Computed values

At the PET-OMAD-S (machine-learned potential) level, In2GaP2As in P3m1 ((10-10) plane strained biaxially by +3%) shows a ΔE vs. the undeformed cell of 15.87 meV atom⁻¹ and an average in-plane normal stress (+ tensile, − compressive) of 3.336 GPa.
According to MACE-MPA-0 (machine-learned potential), MoCoAl10 in R-3 (-1.5% strain along [1-100], no Poisson relaxation) has a ΔE vs. the undeformed cell of 1.934 meV atom⁻¹ and a uniaxial stress σ (positive in tension) of -2.890 GPa.
According to r2SCAN, AlCu in Pmmn (+3.6% biaxial strain in the (010) plane) (remark: doubtful) has a ΔE vs. the undeformed cell of 14.64 meV atom⁻¹.
At the CHGNet 0.3.0 (machine-learned potential) level, tetragonal hafnium(IV) oxide ((001) plane strained biaxially by -2%) shows a ΔE vs. the undeformed cell of 14.05 meV atom⁻¹ and an average in-plane normal stress (+ tensile, − compressive) of -9.965 GPa.
At the MACE-MPA-0 (machine-learned potential) level, GeSi2O6 in C2 (-1.2% uniaxial strain along [001]) shows a ΔE vs. the undeformed cell of 0.562 meV atom⁻¹ and a uniaxial stress σ (positive in tension) of -1.097 GPa.
At the LDA level, tungsten(IV) sulfide in P63/mmc ((0001) plane strained biaxially by -2.4%) shows a ΔE vs. the undeformed cell of 20.02 meV atom⁻¹ and an average in-plane normal stress (+ tensile, − compressive) of -8.153 GPa.
According to CHGNet 0.3.0 (machine-learned potential), WTi3O8 in C2/m (+1.5% biaxial strain in the (010) plane) has a ΔE vs. the undeformed cell of 2.463 meV atom⁻¹ and an average in-plane normal stress (+ tensile, − compressive) of 2.421 GPa.
According to SevenNet-0 (machine-learned potential), diniobium pentoxide in Cmmm (+1.6% [100] uniaxial strain) has a ΔE vs. the undeformed cell of 2.128 meV atom⁻¹ and a uniaxial stress σ (positive in tension) of 2.983 GPa.
According to PET-OMAD-S+D3(BJ) (machine-learned potential), CdHg2SeTe2 in P3m1 (under +1.8% shear between [1-100] and [11-20]) has a ΔE vs. the undeformed cell of 0.390 meV atom⁻¹ and a τ of 0.243 GPa.
At the GFN1-xTB (tight binding) level, ZrTi3O8 in P-4m2 (+1.5% uniaxial strain along [110], other dimensions held) shows a ΔE vs. the undeformed cell of 1.743 meV atom⁻¹ and a uniaxial stress σ (positive in tension) of 3.353 GPa.
At the PBEsol level, ordered Mg0.25Cd0.5Zn0.25O in Cm (-2.25% [100] uniaxial strain) shows a ΔE vs. the undeformed cell of 1.707 meV atom⁻¹ and a uniaxial stress σ (positive in tension) of -1.674 GPa.
According to PBEsol, ScCoSi in Pnma (-2.25% [100] uniaxial strain) has a ΔE vs. the undeformed cell of 3.952 meV atom⁻¹ and a uniaxial stress σ (positive in tension) of -4.090 GPa.
At the optB88-vdW level, Cu3In2AlO6 in C2/m (+2% strain along [100], no Poisson relaxation) shows a ΔE vs. the undeformed cell of 5.381 meV atom⁻¹ and a uniaxial stress σ (positive in tension) of 6.545 GPa.
According to MACE-MPA-0 (machine-learned potential), TiHfCN in R3m (+3.6% strain along [0001], no Poisson relaxation) has a ΔE vs. the undeformed cell of 18.55 meV atom⁻¹ and a uniaxial stress σ (positive in tension) of 14.61 GPa.
According to GFN1-xTB (tight binding), a sheet of WMoS2Se2 (+0.8% biaxial strain in its plane) has a ΔE vs. the undeformed cell of 1.416 meV atom⁻¹ and a mean in-plane 2D stress (positive = tensile) of 0.891 N/m.
At the rev-vdW-DF2 level, Ge2SbGaTe5 in P3m1 (+1% biaxial strain in the (0001) plane) shows a ΔE vs. the undeformed cell of 0.944 meV atom⁻¹ and an average in-plane normal stress (+ tensile, − compressive) of 0.680 GPa.